Computed values

| formula | space group | system | functional | remark | result |
|---|---|---|---|---|---|
| wurtzite AlN | P63mc | C on N's site next to Li on Al's site, charge -2, spin 1/2, about C3v symmetry, nucleus: N with 3 Al at 1.82 to 1.83 Å and 1 Li at 1.99 Å, 3.33 Å from the atom with the most spin, mean of 3 alike | r2SCAN on HSE06 geometries | in a test radical the isotropic part was over 25% off the all-electron value | isotropic part of the nitrogen-14 hyperfine tensor 3.64 MHz; nitrogen-14 anisotropic hyperfine parameter (A∥ − a)/2 1.13 MHz |
| alpha-gallium nitride | - | Rh_Ga defect, charge +1, spin 1/2, about C1 symmetry, nucleus: N with 3 Ga at 1.94 to 1.98 Å and 1 Rh at 2.00 Å, 2.0 Å from the atom with the most spin | DFT-HSE06 | - | isotropic part of the nitrogen-14 hyperfine tensor 23.5 MHz; nitrogen-14 anisotropic hyperfine parameter (A∥ − a)/2 8.94 MHz; ¹⁴N nuclear quadrupole coupling constant 1.02 MHz; ηQ 0.34; Voronoi spin population of the atom 0.166 electrons; integrated s spin density inside the atomic PAW sphere 0.009 electrons |
| h-boron nitride | - | v_N–Be_B pair, at the measured lattice, charge +1, spin 1/2, about Cs symmetry, nucleus: N with 3 B at 1.38 to 1.48 Å, 1.38 Å from the atom with the most spin, mean of 2 alike, the lower in isotropic coupling's size of 2 such | DD-PBE0 on HSE06 geometries | this charge is never the stable one | isotropic part of the nitrogen-14 hyperfine tensor 4.53 MHz; nitrogen-14 anisotropic hyperfine parameter (A∥ − a)/2 1.66 MHz; ¹⁴N nuclear quadrupole coupling constant 0.69 MHz; Voronoi spin population of the atom 0.015 electrons |
| beta-silicon nitride | - | P_Si–Ge_Si pair, charge 0, spin 1/2, about C1 symmetry, nucleus: N with 2 Si at 1.70 to 1.71 Å and 1 Ge at 1.86 Å, 1.86 Å from the atom with the most spin | PBEsol on HSE06 geometries | this charge is never the stable one | isotropic part of the nitrogen-14 hyperfine tensor 15.2 MHz; nitrogen-14 anisotropic hyperfine parameter (A∥ − a)/2 1.37 MHz; ¹⁴N nuclear quadrupole coupling constant -2.34 MHz; Voronoi spin population of the atom 0.032 electrons |